Task: estimate the r²SCAN+rVV10 result for an orthorhombic (Pca2_1) Hf0.5Zr0.5O2(001) ferroelectric capacitor with Pt(111) electrodes at zero bias (8 cation planes thick, ordered alloy, fcc Pt strained to fit the film, abrupt single-domain model, polarization counted from cubic fluorite, polarized from bottom to top, with one O moved from the film's outermost layer into the electrode at the top interface, one per 53 Å², neutral cell, planes counted from the interface that the polarization points away from) (remark: not checked against measurements; the electrode is strained by up to 5.7%).
Answer: density of states at the Fermi level in cation plane 7 0.0044 per eV per cation and density of states at the Fermi level in cation plane 8 0.052 per eV per cation